the ordered TiIn0.5Al0.5 (110) surface [P4/mmm] (film 6.1 angstroms in thickness) was studied in DFT (r2SCAN), where its mean nearest-neighbour distance equals 2.831 Å, its film thickness measured between the outermost atomic centers equals 4.473 Å and its separation of the closest pair of atoms equals 2.769 Å.
A neutral Nb antisite on the W site (Nb_W) (site 2 of 3) in NbW7 [R-3m] (32-atom supercell) was studied in hybrid DFT (HSE06), where its D(E) averaged from about 0.4 eV below to about 0.4 eV above EF equals 0.316 states/eV per atom.
Within hybrid DFT (HSE06), Cu at the Zn position (Cu_Zn) in ZnAl2Se3Te [P1] (1-in-5 replacement) is found to have a cell length a of 5.719 Å, a cell length b of 5.746 Å, a c-axis lattice parameter of 6.749 Å, a mean distance between the dopant and its 4 nearest neighbours of 2.486 Å and a volume change per atom of -0.374 %.
Y at the Sc position (Y_Sc) (site 1 of 2) in CaSc4Se5 [C2/m] (1-in-12 replacement) was studied in DFT (PBEsol), where its D(E) averaged from about 0.4 eV below to about 0.4 eV above EF equals 0.481 states/eV per atom.
Within DFT (PBEsol), the (11-20) surface of HfZrN2 [P63/mmc] (7.9 Å film) is found to have a specific surface energy of 2.8 J m⁻².
Within DFT (PBEsol), ordered TiAuAl0.5In0.5 [Amm2] is found to have a bulk modulus B0 of 137 GPa.
The (100) surface of Bi2CuO4 [I4/mmm] (3.9 Å film) was studied in HISS (remark: doubtful: it includes the strain energy of another functional's geometry), where its specific surface energy equals 0.6 J m⁻².
Within DFT (PBEsol), a neutral Ir antisite on the Ga site (Ir_Ga) (10-fold site) in ScIr2Ga4 [R-3m] (49-atom cell, chemical potentials of the pure elements) (remark: doubtful) is found to have a defect formation enthalpy ΔHf of 1.0 eV.
ordered MnSi0.5Ge1.5 [Amm2] was studied in DFT (PBEsol) (remark: not the ground state), where its D(E) averaged from about 0.4 eV below to about 0.4 eV above EF equals 0.424 states/eV per atom, its electron spin polarization in an energy window around EF equals 55.77 %, its largest on-site spin moment equals 1.129 Bohr magnetons, its magnetocrystalline anisotropy per atom (positive favours an easy axis over an easy plane) equals 0.014 meV/atom, its magnetocrystalline anisotropy constant K (K > 0 for an easy axis) equals 0.179 MJ/m³ and its orbital magnetic moment of the most magnetic element equals 0.007 Bohr magnetons.
Within HSEsol, a (110) film of ScCuSe2 (about 11 Å thick (on the ordered crystal's own axes), with S for the outermost Se) is found to have a calculated minimum direct band gap of 2.132 eV.
the Cs2AgCuBr6 (100) surface [I4/mmm] (film 7.4 angstroms in thickness) was studied in hybrid DFT (HSE06), where its specific surface energy equals 0.1 J m⁻².
Within SevenNet-0 (machine-learned potential), Zn2ZrTiSn2O10 [Cm] is found to have a V/N of 13 Å3/atom.
the MgZrAl (10-10) surface [P-62m] (film 20.4 angstroms in thickness) was studied in hybrid DFT (HSE06), where its D(E) averaged from about 0.2 eV below to about 0.2 eV above EF equals 0.576 states/eV per atom.
A neutral Pt interstitial (Pt_i) in RbPtO6I [P312] (27-atom supercell) was studied in rev-vdW-DF2, where its calculated largest gap near EF equals 0.904 eV and its calculated energy separation between the highest filled and lowest empty states equals 0.904 eV.
A 2D sheet of NiNb2S4Se2 was studied in DFT (PBEsol) (remark: doubtful), where its work function φ equals 5.4 eV.
Within DFT (r2SCAN), Re at the Ge position (Re_Ge) in Hf3Ge2 [P4/mbm] (1-in-12 replacement) is found to have a cell length a of 7.124 Å, a c-axis lattice parameter of 3.723 Å, a mean distance between the dopant and its 9 nearest neighbours of 2.764 Å and a volume change per atom of 0.760 %.